Calculated properties

DFT-r2SCAN gives an O atom (bonded to 1 Ga and 2 Zn; 3.61 Å from the defect) at an O vacancy (charge +2; the missing O was bonded to 2 In and 1 Ga; nearest metals In at 2.1 Å, In at 2.5 Å, Ga at 2.6 Å, Ga at 3.2 Å and Zn at 3.6 Å) in underdense amorphous InGaZnO₄ of density 5.53 g/cm³ (remark: not checked against measurements; a learned potential made the glass; includes a lasting rearrangement of the glass; without the cell's charged background, about 0.2 eV higher per unit of positive charge; with the core hole its sign may differ) an initial-state ΔBE(O 1s) vs. the O mean in the defect-free film of 0.24 eV and an initial-state contribution to the O 1s binding energy shift, referenced to the same atom with no defect present of -0.19 eV.